Computed values

CaRh3Si7 in R-3c by DFT (r2SCAN) => mean Ca Bader volume 11.8 Å³, mean Rh Bader volume 19.0 Å³, mean Si Bader volume 13.8 Å³
Au7Ge in Fm-3m by DFT (r2SCAN) => mean Au Bader volume 18.0 Å³, mean Ge Bader volume 15.2 Å³
C10H8Br2Cl2CuN2 in P2_1/c by r2SCAN+rVV10 => mean N Bader volume 12.2 Å³, mean H Bader volume 5.9 Å³, mean Cu Bader volume 11.6 Å³, mean C Bader volume 10.3 Å³, mean Br Bader volume 34.6 Å³, mean Cl Bader volume 32.0 Å³
UICl2 in Cmcm by r2SCAN+rVV10 => mean U Bader volume 21.2 Å³, mean I Bader volume 40.7 Å³, mean Cl Bader volume 25.1 Å³
Cs2RbKV2O7 in C2/m by DFT (r2SCAN) => mean Cs Bader volume 33.8 Å³, mean Rb Bader volume 25.9 Å³, mean K Bader volume 20.4 Å³, mean V Bader volume 7.7 Å³, mean O Bader volume 18.5 Å³
TlAgThSe3 in Cmcm by r2SCAN+rVV10 => mean Tl Bader volume 30.0 Å³, mean Ag Bader volume 20.3 Å³, mean Th Bader volume 21.7 Å³, mean Se Bader volume 31.6 Å³
ZnCr3(SO4)6 in R3 by r2SCAN+U => mean Zn Bader volume 8.4 Å³, mean Cr Bader volume 7.4 Å³, mean S Bader volume 3.4 Å³, mean O Bader volume 14.9 Å³
Co2NiP in I-4 by DFT (r2SCAN) => mean Co Bader volume 10.1 Å³, mean Ni Bader volume 10.4 Å³, mean P Bader volume 12.2 Å³